KFeCr2O8 (C2/m) was studied in r²SCAN (remark: not the ground state), where its calculated largest energy gap near the Fermi level equals 1.235 eV and its calculated gap between the highest occupied and lowest unoccupied levels equals 1.235 eV.
Within r2SCAN+D4, an As-for-S substitution (As_S) (site 3 of 3) in a sheet of N2S3Cl2 (thiodithiazyl dichloride) (site fraction 1/15) is found to have a calculated largest energy gap near the Fermi level of 0.923 eV and a calculated gap between the highest occupied and lowest unoccupied levels of 0.923 eV.
Within TM, Cs2PdS2 (No. 36) is found to have a calculated largest energy gap near the Fermi level of 1.188 eV and a calculated gap between the highest occupied and lowest unoccupied levels of 1.188 eV.
Within PBE0, BaRh4SO7 (No. 8) (middle impurity pair) is found to have a calculated largest energy gap near the Fermi level of 1.906 eV and a calculated gap between the highest occupied and lowest unoccupied levels of 0.857 eV.
A neutral Al-site vacancy (V_Al) (site 2 of 2) in Ga4Al2PAs5 (No. 146) (supercell size: 48 atoms) was studied in TM (remark: doubtful: the moment doesn't fit the electron count, so bands are partly filled on this k-mesh), where its calculated largest energy gap near the Fermi level equals 0.807 eV and its calculated gap between the highest occupied and lowest unoccupied levels equals 0.000 eV.
Ba substituting for Rb in RbBS3 (P21/c) (1 in 8) was studied in HSE06, where its calculated largest energy gap near the Fermi level equals 1.733 eV, its calculated gap between the highest occupied and lowest unoccupied levels equals 1.733 eV, its total spin magnetic moment of the cell equals 1 μB and its max. atomic spin moment m_s equals 0.272 μB.
Within SOGGA, a neutral Ba-site vacancy (V_Ba) in BaZnOS (barium zinc oxysulfide) (No. 29) (supercell size: 32 atoms) is found to have a calculated largest energy gap near the Fermi level of 1.464 eV. Experimentally, undoped BaZnOS (orthorhombic) has a band gap of 3.9 eV.
Within HSE12, M-type lutetium tantalate (No. 15) is found to have a calculated largest energy gap near the Fermi level of 6.145 eV and a calculated gap between the highest occupied and lowest unoccupied levels of 6.145 eV.